First-principles data

RPBE ΔSCF on r²SCAN+rVV10 geometries run on bare NiSi(010), in the setting Pnma, whose b is the shortest axis, C atom (bonded to H, 2 C and Zr; one of 5 alike) of intact adsorbed ZrCp(NMe2)3, coverage 0.44 per nm² (remark: its lab check passed, but had no case like this; the thin slab distorts; the surface is metastable, as it has a lower form; partly dissociated, with a bond stretched by over 18%; a charge-transfer final state, so the main line may lie higher) finished: C 1s binding energy (referenced to the Fermi level, calibrated to one measured line) = 284.82 eV
RPBE//rev-vdW-DF2 run on the reaction SiH3N(CH3)2* → N(CH3)2* + SiH3* on Si-terminated MnP-type RhSi(011) (axes b < a < c) precovered with 3.8 PF3 per nm², 1.58 nm² cell (remark: the layer rearranges into a higher form than its reference, and a lower one may exist; an adsorbed state may be short-lived; it may split as it lands; the barrier may be far too high, as the path may not begin at the reactant's lowest pose; only an estimate, as no saddle converged; the reactant is unbound in this method, so this means little) finished: ETS − EIS, with the adsorbed reactant as initial state = 0.38 eV
HSE06 run on ordered PbZr0.5Ti0.5O3 in R3m, rhombohedral, selenium-for-oxygen substitution (Se(O)), on the 9b site with 1 Ti + 1 Zr neighbours at a mean 2.05 Å (remark: a lower state may be missing; an unsure finite-size correction; the host's gap is unsure) finished: ε(0/+6) − Ev = 1.32 eV, Ec − ε(0/+6) = 2.60 eV
rev-vdW-DF2 run on bare Mo(110), ordered monolayer of the thiol C11H25NS (R-SH → RS* + ½ H2, R = 11-aminoundecyl), 3.58 molecules per nm², 1 per cell (remark: this kind of calculation missed its lab check; such tilts were far too large) finished: angle between the chain axis and the surface normal = 50 deg
rev-vdW-DF2 run on α-cristobalite SiO2(101) slab bearing 4.9 single silanols (≡Si-OH) per square nanometer of surface, band of the bend of OH bonded to In (mixed with the torsion of OH bonded to Si; the higher in wavenumber of 2 such; one mode per cell) at the reacting site after the step In-O-H* + HfCl4 → In-O-HfCl3* + HCl (earlier: InMe3 binds at O-H and loses Me as CH4, then H2O replaces the grafted group's Me with OH, releasing CH4 (twice)), 1.6 nm² cell (remark: such values missed their lab check in r2SCAN+rVV10; the product may have lower forms) finished: vibrational frequency in the harmonic approximation = 892 1/cm
transition-state theory with Eckart tunneling on PW6B95-D3(BJ)//ωB97X-D3(BJ) run on gas-phase abstraction Sc(Me-amd)Cp2 + CH3 → Sc(CH3NC(CH2)NCH3)Cp2 + CH4, Me-amd: N,N'-dimethylacetamidinate (remark: not checked against measurements) finished: log₁₀ of the rate coefficient in cm³ molecule⁻¹ s⁻¹ at 100 °C in the high-pressure limit = -17.9, log₁₀ of the rate coefficient in cm³ molecule⁻¹ s⁻¹ at 200 °C in the high-pressure limit = -17.3, log₁₀ of the rate coefficient in cm³ molecule⁻¹ s⁻¹ at 300 °C in the high-pressure limit = -16.7, log₁₀ of the rate coefficient in cm³ molecule⁻¹ s⁻¹ at 400 °C in the high-pressure limit = -16.3
RPBE//r²SCAN+rVV10 run on 4H-SiC(11-20) surface covered with H atoms, reaction AlCH3(g) + H* → AlH(CH3)* (insertion in a surface bond) at a surface Si atom, 1.07 nm² cell (remark: not checked against measurements) finished: E_act (adsorbed reactants → TS) = 1.13 eV, ΔETS (vs. separated reactants) = 1.20 eV, backward energy barrier = 1.81 eV, overall reaction barrier, taken as the largest uphill energy difference from any earlier to any later state = 1.20 eV
RPBE run on O vacancy near the interface of a-HfO2 on ML WSe2, 6.3 Å into the amorphous HfO2 from interface 1, total charge 0, reaction: among the atoms of the O vacancy + H2, a step that breaks Hf-O, Hf-O, Hf-O and Hf-H and forms Hf-H and Hf-O (remark: one path at one site in one model; the start was held apart, and is no minimum; the H2 is bound to the site; the start differs between HSE06 and r2SCAN; not checked against measurements) finished: reaction energy = -1.48 eV
HSE06 run on rutile GeO2 in P42/mnm, Zn on Ge's site, charge 0, spin 1, about Cs symmetry, nucleus: Ge with 6 O at 1.82 to 1.95 Å, 1.95 Å from the atom with the most spin finished: germanium-73 quadrupole coupling constant (QCC) = 22.0 MHz, asymmetry parameter of the electric-field-gradient (EFG) tensor = 0.13, N↑ − N↓ in the atom's Voronoi cell = -0.009 electrons, Ns↑ − Ns↓ in the atom's PAW sphere = -0.004 electrons, integrated p spin density inside the atomic PAW sphere = -0.008 electrons, integrated d spin density inside the atomic PAW sphere = -0.001 electrons
r²SCAN+rVV10 run on orthorhombic antimony selenide in Pnma, orthorhombic, arsenic-for-selenium substitution (As(Se)), on the 4c site with 5 Sb neighbours at a mean 3.00 Å finished: Bader charge on As for defect charge state q = +5 = 0.51 e, Bader charge on As for defect charge state q = -1 = -0.59 e
RPBE//r²SCAN+rVV10 run on bare GaAs(110) surface, reaction NH2N(CH3)2(g) → NH2* + N(CH3)2* (dissociative adsorption; NH2 goes to the As atom and N(CH3)2 to the Ga atom) at two bonded surface atoms (bare Ga and bare As), 1.35 nm² cell (remark: not checked against measurements) finished: E_ads before reaction (negative = bound) = -0.52 eV, reaction energy ΔE, separated reactants → product = -0.06 eV
ωB97M-V//r²SCAN+rVV10 run on hexacoordinate site on the (01-12) face of GaF3, reaction Ga(NMe2)2* + F* → Ga vacancy + GaF(NMe2)2(g) at a top Ga atom (originally bonded to 6 F), 2.01 nm² cell (remark: not checked against measurements; a state may be metastable) finished: energy to desorb the etch product = 4.61 eV
r²SCAN ΔSCF on r²SCAN+rVV10 geometries run on distorted, bare (100) slab of cubic TaN, surface Ta atom (bonded to 5 N, and to N of the adsorbate; 0.3 Å below the adsorbate-free surface's top heavy atom; Ta-N 2.21 to 2.48 Å, Ta-adsorbate N 1.99 Å; one of 2 alike) beside reacted W(NtBu)2(NMe2)2 (split into C10H24N3W (on N and Ta) and C2H6N (on Ta)), coverage 0.65 per nm² (remark: its lab check passed, but had no case like this; the thin slab distorts; the surface is metastable, as it has a lower form; the slab is probably too thin, so it may be 0.4 eV off; other products may be lower) finished: Ta 4f7/2 core-level shift with respect to the substrate line = 0.13 eV, Ta 4f7/2 initial-state shift vs. the substrate line = -0.29 eV, final-state relaxation term in BE(Ta 4f7/2) − BE(substrate Ta 4f7/2) = 0.42 eV
r2SCAN run on Ta2Si in I4/mcm, free-standing 1.6 nm thick (110) film, 15 atomic layers, both faces Ta-terminated and cut 0.75 Å above the next Si layer, 300 K, current along [1-1-1], by projection on atomic spheres finished: G_layer/G_total (ballistic, layer 13 from the top, Ta) = 5.9 %, G_layer/G_total (ballistic, layer 14 from the top, Si) = 2.3 %, G_layer/G_total (ballistic, layer 15 from the top, Ta) = 9.5 %
RPBE//r²SCAN+rVV10 run on otherwise H-covered InN(0001), reaction OH* + H* → H2O(g) (recombinative desorption) at two neighbouring top atoms (In-OH and In-H), H on three top atoms in four, 1.30 nm² cell (remark: not checked against measurements; the surface rearranged as it relaxed) finished: ΔE_rxn (separated products) = 0.67 eV
r²SCAN on r²SCAN+rVV10 geometries run on clean (0001) surface of titanium, C atom (in CO; bonded to O, and to 3 Ti of the surface) of reacted Mo(CO)6 (split into C4MoO4 (on Ti), C (on Ti), O (on Ti) and CO (on Ti)), coverage 0.84 per nm² (remark: other products may be lower) finished: Q_Bader of C (ground state) = -0.66 e, net Bader charge of the core-ionized carbon atom, core-hole charge included = -0.91 e, gain in QTAIM electron population of the adsorbate due to the core hole (exaggerates the charge transfer) = 0.94